First-principles data

Sn6SiO8 [F-43m] (at 5 GPa) was studied in HISS, where its theoretical band-gap energy equals 1.90 eV.

Within r²SCAN+D3(BJ), Mg2Ba2SeS3 [Pmm2] is found to have a one-third of the trace of the high-frequency dielectric tensor of 4.751 and a directionally averaged long-wavelength refractive index of 2.180.